| crystal | case | method | remark | result |
|---|---|---|---|---|
| Si(110) covered with hydrogen except at the reacting site | band of the Si-H stretch of SiH2 bonded to two Si (2 modes per cell) at the reacting site after the step Si2H6(g) → Si2H5* + H* (at two bonded surface atoms (bare Si and bare Si)), 1.3 nm² cell | DFT (PBEsol) | the product may have lower forms | ω_harm (intensity-weighted mean) 2100 cm-1 |
| amorphous SiO2 surface carrying 4.1 × 10¹⁴ OH/cm² | band of the bend of OH bonded to Si (mixed with the Si-O stretch of OH bonded to Si; motion of the slab's own bonds; the lower in wavenumber of 2 such; one mode per cell) at the reacting site before the step O-H* + Si(nPr)Cl3 → O-Si(nPr)Cl2* + HCl, 1.5 nm² cell | DFT (PBEsol) | such values missed their lab check in r2SCAN+rVV10; one small patch, and a learned potential made the glass; less sure, as it couples to atoms that were held | harm. freq. 812 cm-1 |